First-principles data

| formula | case | functional | remark | lower limit of log10 of the uptake rate on Mo(110) over that on SiO2 (150 °C) | lower limit of log10 of the uptake rate on Mo(110) over that on SiO2 (250 °C) | lower limit of log10 of the uptake rate on Mo(110) over that on SiO2 (350 °C) | upper limit of log10 of the uptake rate on Mo(110) over that on SiO2 (150 °C) | upper limit of log10 of the uptake rate on Mo(110) over that on SiO2 (250 °C) | upper limit of log10 of the uptake rate on Mo(110) over that on SiO2 (350 °C) |
|---|---|---|---|---|---|---|---|---|---|
| clean molybdenum (110) versus OH-terminated amorphous SiO2 (4.1 OH/nm²) | initial uptake of Mo(C6H6)2 with no inhibitor, gas-phase precursor at a pressure of 10 Pa | transition-state theory on r2SCAN+rVV10 (no better than guessing on published processes) | this method missed its lab check on sticking probabilities; first steps on ideal surfaces, not a film's selectivity; one patch of a glass that a learned potential made; the limits are for a further step that takes 1 s or no time; the slab has a lower form; this approach missed its lab check on selectivity; uptake on Mo(110) may be too high; uptake on SiO2 may be too low | 4.4 | 4.4 | 4.4 | 7.3 | 9.4 | 10.7 |